First-principles data

formula & symmetry & case & method & remark & mean phonon-defect scattering rate from the force-constant change alone (0.5 THz) [ns⁻¹] & mean phonon-defect scattering rate from the force-constant change alone (1 THz) [ns⁻¹] & mean phonon-defect scattering rate from the force-constant change alone (1.5 THz) [ns⁻¹] & mean phonon-defect scattering rate from the force-constant change alone (2 THz) [ns⁻¹] & mean phonon-defect scattering rate from the force-constant change alone (3 THz) [ns⁻¹] & mean phonon-defect scattering rate from the force-constant change alone (4 THz) [ns⁻¹] \\
\hline
ZnInGaO4 & R3m & Ce on Ga's site, ordered model, charge +1, no free-carrier scattering, 1e20 defects/cm³ & r2SCAN + T-matrix and Boltzmann transport & this method missed its lab check on dopants that give free carriers; the defect's scattering is probably a little low; the real, disordered material conducts heat much less well & 0.013 & 0.21 & 1.3 & 11 & 63 & 49 \\